crystal; case; method; remark; result
interstitial phosphorus impurity just beneath the (10-11) face of ruthenium; P in its lowest-energy position at 2.15–4.3 Å depth, 1.5 atoms nm⁻²; BEEF-vdW on rescaled rev-vdW-DF2 geometries; "the same calculation in rev-vdW-DF2 missed its lab check on pure metals; metastable, as a structure with a displaced host atom lies over 1 eV lower"; "absorption energy of P relative to PH3(g) − 3/2 H2(g) (negative = exothermic) 2.55 eV; energy with respect to surface-adsorbed P 5.31 eV"
subsurface interstitial O under the N-terminated ε-TaN(10-11) surface; 1.2 O atoms/nm², most stable site 2.15 to 4.3 Å deep; BEEF-vdW on rescaled rev-vdW-DF2 geometries; the same calculation in rev-vdW-DF2 missed its lab check on pure metals; "energy change on absorbing O from H2O(g) and releasing H2(g) (negative if energetically favourable) 0.28 eV; energy with respect to surface-adsorbed O 2.53 eV"
interstitial S beneath the Si-terminated (011) surface of MnP-type RhSi; axis convention b < a < c, θ(S) = 1.3 nm⁻², preferred site 0–2.15 Å deep; RPBE on rescaled rev-vdW-DF2 geometries; "the same calculation in rev-vdW-DF2 missed its lab check on pure metals; metastable, as a structure with a displaced host atom lies over 1 eV lower"; "energy change on absorbing S from H2S(g) and releasing H2(g) (negative if energetically favourable) 3.18 eV; energy with respect to surface-adsorbed S 3.69 eV"
interstitial S in the subsurface of Ni/Si-terminated NiSi(010); b<a<c axes, S at 1.7 atoms per nm², lowest-energy site in the 2.15–4.3 Å depth range; BEEF-vdW on rescaled rev-vdW-DF2 geometries; "the same calculation in rev-vdW-DF2 missed its lab check on pure metals; metastable, as a structure with a displaced host atom lies over 1 eV lower"; "energy change on absorbing S from H2S(g) and releasing H2(g) (negative if energetically favourable) 3.26 eV; energy with respect to surface-adsorbed S 5.03 eV"
N at a subsurface interstitial site of FM Ni(111); 2.1 N/nm², most stable site at depth ≤ 2.15 Å; rev-vdW-DF2; this method missed its lab check on pure metals; "absorption energy of N relative to NH3(g) − 3/2 H2(g) (negative = exothermic) 1.12 eV; energy with respect to surface-adsorbed N 0.55 eV"
Si-terminated NbSi2(10-12) with subsurface interstitial S; S in its lowest-energy position at 2.15–4.3 Å depth, 1.0 atoms nm⁻²; r²SCAN+rVV10 on rescaled rev-vdW-DF2 geometries; "the same calculation in rev-vdW-DF2 missed its lab check on pure metals; metastable, as a structure with a displaced host atom lies over 1 eV lower"; "energy change on absorbing S from H2S(g) and releasing H2(g) (negative if energetically favourable) 3.88 eV; energy with respect to surface-adsorbed S 6.07 eV"
interstitial sulfur in the subsurface region of stepped Rh(211); S in its lowest-energy position at 2.15–4.3 Å depth, 1.4 atoms nm⁻²; rev-vdW-DF2; "this method missed its lab check on pure metals; metastable, as a structure with a displaced host atom lies lower"; "energy change on absorbing S from H2S(g) and releasing H2(g) (negative if energetically favourable) 2.01 eV; energy with respect to surface-adsorbed S 4.68 eV"
interstitial boron impurity just beneath the (100) face of copper; B in its lowest-energy position at 2.15–4.3 Å depth, 1.7 atoms nm⁻²; rev-vdW-DF2; this method missed its lab check on pure metals; "absorption energy of B relative to BH3(g) − 3/2 H2(g) (negative = exothermic) 0.50 eV; energy with respect to surface-adsorbed B 0.60 eV"
Si-terminated PtSi(011) with subsurface interstitial N; b<a<c axes, N at 1.3 atoms per nm², lowest-energy site in the 2.37–4.73 Å depth range; BEEF-vdW on rescaled rev-vdW-DF2 geometries; the same calculation in rev-vdW-DF2 missed its lab check on pure metals; absorption energy of N relative to NH3(g) − 3/2 H2(g) (negative = exothermic) 2.46 eV
Al-terminated Al3Ti(110) with subsurface interstitial Cl; Cl in its lowest-energy position at 2.15–5 Å depth, 1.4 atoms nm⁻²; r²SCAN+rVV10 on rescaled rev-vdW-DF2 geometries; "the same calculation in rev-vdW-DF2 missed its lab check on pure metals; metastable, as a structure with a displaced host atom lies over 1 eV lower"; "energy change on inserting one Cl atom into the solid from gaseous HCl with evolution of ½ H2 gas (negative if energy is released) 4.58 eV; energy with respect to surface-adsorbed Cl 5.97 eV"
interstitial hydrogen impurity just beneath the (111) face of platinum; H in its lowest-energy position at 2.15–4.3 Å depth, 2.1 atoms nm⁻²; RPBE on rescaled rev-vdW-DF2 geometries; -; absorption energy of H relative to ½ H2(g) (negative = exothermic) 0.69 eV
Si-terminated Mo3Si(110) with subsurface interstitial S; S in its lowest-energy position at 2.15–4.3 Å depth, 1.5 atoms nm⁻²; RPBE on rescaled rev-vdW-DF2 geometries; "the same calculation in rev-vdW-DF2 missed its lab check on pure metals; metastable, as a structure with a displaced host atom lies over 1 eV lower"; "energy change on absorbing S from H2S(g) and releasing H2(g) (negative if energetically favourable) 4.72 eV; energy with respect to surface-adsorbed S 6.10 eV"
subsurface interstitial C under the Sc-terminated ScSi(010) surface; axes c < a < b, 1.7 C atoms/nm², most stable site 2.15 to 4.3 Å deep; rev-vdW-DF2; "this method missed its lab check on pure metals; run without spin, though it may be magnetic"; "E_abs (C reference: CH4(g) − 2 H2(g), exothermic if < 0) 1.91 eV; energy with respect to surface-adsorbed C -0.53 eV"
interstitial oxygen impurity just beneath the (0001) face of titanium; O in its lowest-energy position at 2.15–4.3 Å depth, 1.9 atoms nm⁻²; RPBE on rescaled rev-vdW-DF2 geometries; "the same calculation in rev-vdW-DF2 missed its lab check on pure metals; magnetic, but relaxed without spin"; "energy change on absorbing O from H2O(g) and releasing H2(g) (negative if energetically favourable) -2.88 eV; energy with respect to surface-adsorbed O 0.41 eV"
subsurface interstitial C under the Si/Ti-terminated Ti5Si3(0001) surface; 2.1 C atoms/nm², most stable site 2.15 to 4.3 Å deep; rev-vdW-DF2; this method missed its lab check on pure metals; "E_abs (C reference: CH4(g) − 2 H2(g), exothermic if < 0) -1.25 eV; energy with respect to surface-adsorbed C -2.07 eV"
subsurface C interstitial in Si/Ti-terminated C54-TiSi2(131); a < b < c axes, 1.4 C atoms/nm² coverage, favoured site at most 2.15 Å below the surface; RPBE on rescaled rev-vdW-DF2 geometries; "the same calculation in rev-vdW-DF2 missed its lab check on pure metals; a host atom moved far off its site"; "E_abs (C reference: CH4(g) − 2 H2(g), exothermic if < 0) 2.43 eV; energy with respect to surface-adsorbed C 0.38 eV"